According to SCAN, ordered Ta₀.₅Nb₀.₅Se₄ (P422) has a near-Fermi-level density of states (DOS, window half-width ≈ 0.2 eV) of 0.242 states/eV per atom.
At the DFT (PBEsol) level, an atomically thin sheet of ReWSSe₃ shows a near-Fermi-level density of states (DOS, window half-width ≈ 0.2 eV) of 0.402 states/eV per atom.
According to DFT (PBEsol), MnTaB₂ (Amm2) has a near-Fermi-level density of states (DOS, window half-width ≈ 0.2 eV) of 0.535 states/eV per atom, a ⟨vF⟩ of 3.068 10⁵ m/s, a spin polarisation of the electronic states near the Fermi level of 34.70 % and a highest spin moment of any atom of 1.684 μB.
According to DFT (r2SCAN), Ag₃Pt (Pm3̄m) (remark: doubtful) has a near-Fermi-level density of states (DOS, window half-width ≈ 0.2 eV) of 0.266 states/eV per atom.
At the DFT (r2SCAN) level, GaInNAs (R3m) shows a near-Fermi-level density of states (DOS, window half-width ≈ 0.2 eV) of 0.075 states/eV per atom.
At the DFT (PBEsol) level, an atomically thin sheet of SnSeTe (using the WSeTe cell parameters) shows a near-Fermi-level density of states (DOS, window half-width ≈ 0.2 eV) of 0.358 states/eV per atom.
At the DFT (PBE) level, Sc2AgSn (F-43m) shows a near-Fermi-level density of states (DOS, window half-width ≈ 0.2 eV) of 1.703 states/eV per atom, a ⟨vF⟩ of 1.418 10⁵ m/s, a direction-averaged Drude plasma frequency of 2.614 eV and an orientation-averaged ρλ product of 15.28 10⁻¹⁶ Ω m².
According to DFT (PBEsol), Sr (Im-3m) has a near-Fermi-level density of states (DOS, window half-width ≈ 0.2 eV) of 1.127 states/eV per atom, a Hill-averaged shear modulus GH of 7.06 GPa, a Young's modulus (Voigt–Reuss–Hill average) of 17.81 GPa, a second-order elastic constant C11 of 15.19 GPa, a second-order elastic constant C12 of 11.15 GPa and a second-order elastic constant C44 of 15.16 GPa. As measured, Sr (fcc, Fm-3m) has a shear modulus of 6.08 GPa (298 K, annealed). As measured, Sr (α (A1), Fm-3m) has a Young's modulus of 15.7 GPa (298 K).